Computed values

formula  symmetry  system  theory  remark  result
stannite-type Cu2HgSnTe4  -  Au incorporated on the Sn sublattice, sublattice concentration 1/4  MS0  -  calculated occupied-unoccupied gap 0.000 eV
Co3Pd2Pt(100) slab  #12  film 5.5 angstroms in thickness  r²SCAN  -  mean NN distance 2.523 Å; separation of the film's two opposite outermost atomic planes 3.749 Å; shortest interatomic distance 2.504 Å
Ag2SiTe3(010) slab  #14  film 3.6 angstroms in thickness  EV93  -  ionisation energy 4.84 eV
BCuSTe  #24  -  GGA-PBEsol  -  orientationally averaged effective hole mass (harmonic average) 0.302 m₀; arithmetic mean of the Voigt and Reuss shear moduli 43.51 GPa; VRH-averaged elastic modulus E 113.0 GPa; maximum zone-centre vibrational frequency of the computational cell 614.9 cm⁻¹; Poisson's ratio (Voigt–Reuss–Hill average) 0.299; longitudinal sound velocity vl (polycrystalline) 5.165 km s⁻¹
CsCuF3(101) slab  #127  film 10.0 angstroms in thickness  GGA-PBEsol  doubtful  surface energy γ 0.29 J m-2
Cu2GaY2(100) slab  #71  film 6.2 angstroms in thickness  HSE  doubtful: it includes the strain energy of another functional's geometry  surface energy γ 1.30 J m-2
BCuHg2Se4  #82  Ga incorporated on the B sublattice, sublattice concentration 1/5  r²SCAN  -  lattice parameter a 5.799 Å; c 10.95 Å; mean dopant–neighbour distance over the 4 closest atoms 2.404 Å; relative variation of the volume per atom 2.547 %
AlCaF6(001) slab  #225  film 8.1 angstroms in thickness  WC  -  density of states N(E) averaged over approximately EF ± 0.2 eV 1.693 states/eV per atom
CaPt2AlSi  P4/nmm  (100) surface, 4.1 Å film  N12  doubtful  work function φ 3.10 eV
GdMn2Si2(100) slab  #139  film 7.7 angstroms in thickness  GGA-PBEsol  -  mean NN distance 2.448 Å; separation of the film's two opposite outermost atomic planes 5.862 Å; shortest interatomic distance 2.306 Å
Al2CaTe4  #97  Sb incorporated on the Te sublattice, sublattice concentration 1/16  PBEsol+D3  -  total magnetic moment per cell 1 Bohr magnetons; largest single-site spin moment (m_max) 0.558 Bohr magnetons
CoGeTi(100) slab  #62  film 6.1 angstroms in thickness  HSE  doubtful  CBM depth below vacuum 3.12 eV